## La$_{6}$MnSn$_{2}$S$_{14}$ (space group P3)
r2SCAN results
mean on site force constant (La): 110 N/m
mean on site force constant (Mn): 63 N/m
mean on site force constant (Sn): 246 N/m
mean on site force constant (S): 105 N/m

## rhombohedral bismuth triiodide
r2SCAN+rVV10 results
mean on site force constant (Bi): 90 N/m
mean on site force constant (I): 48 N/m

## NaEuCu$_{2}$F$_{8}$ (space group I422)
r2SCAN results
mean on site force constant (Na): 46 N/m
mean on site force constant (Eu): 253 N/m
mean on site force constant (Cu): 261 N/m
mean on site force constant (F): 111 N/m

## Ba2BeP2 (space group Ibam)
r2SCAN+rVV10 results
mean on site force constant (Ba): 70 N/m
mean on site force constant (Be): 85 N/m
mean on site force constant (P): 93 N/m